DFT results

| Compound | Case | Theory | Bond length H-O (at the defect, 72-site cell, one k-point) [Å] | Distance H···O (to the nearest acceptor that the defect's H faces, 72-site cell, one k-point) [Å] | Bond length O-O (at the defect, 72-site cell, one k-point) [Å] |
|---|---|---|---|---|---|
| hexagonal germanium dioxide | vacancy–H complex (V(Ge)–H(i)), q = -1, point group C1 | HSE06 at r2SCAN's lattice | 1.020 | 1.552 | 1.438 |